{"formula": "tetragonal Sr-In-Bi compound Sr2InBi4", "sg": "P-4m2, no. 115", "xc": "r2SCAN+rVV10", "In quadrupolar coupling magnitude [MHz]": 26.9, "highest nuclear quadrupole resonance frequency of indium [MHz]": 4.48}
{"formula": "bartelkeite (PbFeGe3O7(OH)2·H2O)", "xc": "r2SCAN+U", "absolute local spin moment on Fe including SOC [μB]": 3.45}
{"formula": "monoclinic Rh-Pt-Zn compound RhPtZn4", "sg": "C2/m, no. 12", "xc": "r2SCAN meta-GGA", "volume-normalised absorption cross-section of a small spherical particle in water over 400–700 nm [μm²/μm³]": 20, "volume-normalised absorption cross-section of a small spherical particle in water over 700–1350 nm [μm²/μm³]": 5.6}
{"formula": "tetragonal nickel gallium sulfide (Ni5GaS)", "sg": "P4/mmm, no. 123", "xc": "r2SCAN meta-GGA", "maximum ρλ over the transport axes [×10⁻¹⁶ Ω m²]": 19.2}
{"formula": "rhombohedral europium ruthenium oxide (Eu6RuO12)", "sg": "R-3, no. 148", "xc": "r2SCAN meta-GGA", "europium site moment [μB]": 5.90, "ruthenium site moment [μB]": 1.57}
{"formula": "tetragonal Y-Rh-Ag compound Y5RhAg4", "sg": "P4/mmm, no. 123", "xc": "r2SCAN meta-GGA", "maximum ρλ over the transport axes [×10⁻¹⁶ Ω m²]": 19.7}
{"formula": "orthorhombic calcium osmium nitride (Ca3OsN3)", "sg": "Cmcm, no. 63", "xc": "HSE06 hybrid DFT", "theoretical smallest direct band-gap energy E_g,dir [eV]": 0.50}
{"formula": "LaMgRh2Si2", "sg": "P-3m1", "xc": "r2SCAN meta-GGA", "volume-normalised absorption cross-section of a small spherical particle in water over 400–700 nm [μm²/μm³]": 20, "volume-normalised absorption cross-section of a small spherical particle in water over 700–1350 nm [μm²/μm³]": 8.8}
{"formula": "monoclinic platinum arsenide (Pt5As2)", "sg": "C2/c, no. 15", "xc": "r2SCAN meta-GGA", "volume per atom [A^3/atom]": 17}
{"formula": "orthorhombic La-Zn-Al compound La8ZnAl2", "sg": "Immm, no. 71", "xc": "r2SCAN meta-GGA", "number of 3p electrons per aluminum atom in filled states": 2.0, "E_F-referenced center of mass of the occupied Al 3p partial DOS [eV]": -1.45}
{"formula": "monoclinic titanium selenide (Ti2Se3)", "sg": "C2/m, no. 12", "xc": "HSE06 hybrid DFT", "largest magnitude of the magnetisation integrated over one Ti-centred atomic sphere [μB]": 0.81}
{"formula": "RbAu3Tl4", "sg": "P4/mmm", "xc": "r2SCAN meta-GGA", "Au-5d N(E_F) per eV per Au atom": 0.074, "Tl-6s N(E_F) per eV per Tl atom": 0.090, "Tl-6p N(E_F) per eV per Tl atom": 0.51}